| Crystal | Symmetry | Functional | Result |
|---|---|---|---|
| Cu3Sr2O5 | No. 71 | DFT (r2SCAN) | computed minimum direct energy gap 0.66 eV |
| Ca2LiP | No. 194 | r²SCAN+rVV10 | formation energy with respect to competing phases 90 meV per atom; Fermi-level density of states 0.10 per eV per atom |